## ScAsO$_{4}$ (scandium arsenate) (#88)
optB88-vdW results
enthalpy of formation: -2.48 eV atom⁻¹

## ordered In$_{0.75}$Ga$_{0.25}$P$_{0.5}$Sb$_{0.5}$ (#8)
MACE-MPA-0 (machine-learned potential) results
enthalpy of formation: -0.16 eV atom⁻¹

## MgTiRhIn (#216)
DFT-PBEsol results
enthalpy of formation: -0.39 eV atom⁻¹

## InSn$_{2}$Te$_{3}$ (#164)
DFT-r2SCAN results
enthalpy of formation: -0.29 eV atom⁻¹

## SrNiZnGa (#160)
MACE-MPA-0 (machine-learned potential) results
enthalpy of formation: -0.32 eV atom⁻¹

## Sc2TiAlO (P4/mmm)
DFT-r2SCAN results
enthalpy of formation: -1.47 eV atom⁻¹

## Ba$_{3}$SrTaNbO$_{9}$ (#156)
DFT (LDA) results
enthalpy of formation: -3.31 eV atom⁻¹

## ordered GaAlTe$_{2.5}$S$_{0.5}$ (#8)
r2SCAN+D3(BJ) results
enthalpy of formation: -0.49 eV atom⁻¹